First-principles data

Ti-for-Cu substitution at the coincidence-site-lattice interface of θ-CuAl2(001) (Al-terminated) and α-quartz SiO2(0001) (O-terminated), most energetically favourable site, 1 impurity atom per 1.08 nm², cell matching 3:5, misorientation 15°, strain on SiO2 3.5%/-0.4%
functional: r²SCAN
remark: an idealized interface, with no sites tried inside the SiO2; the partner has distorted
r_min(Ti–Al) measured from the solute: 2.62 Å
r_min(Ti–Cu) measured from the solute: 2.75 Å
r_min(Ti–O) measured from the solute: 3.39 Å
Hirshfeld magnetic moment of the Ti solute: 0.00 μ_B
Voronoi volume of the Ti solute: 18.0 Å3